Calculated properties

Formula	Symmetry	System	Theory	Bulk modulus [GPa]
Hg4TeSSe2	P3m1	1 + 1 superlattice	Stillinger-Weber (force field)	51